DFT results

Formula	System	Method	Calculated E$_{LUMO}$ − E$_{HOMO}$ [eV]	net magnetic moment of the simulation cell (spin only) [Bohr magnetons]	Maximum spin magnetic moment on a single atom [Bohr magnetons]
chalcopyrite copper aluminum selenide	Te$_{Al}$ center, doped with 10% tellurium	HISS	1.216	1	0.282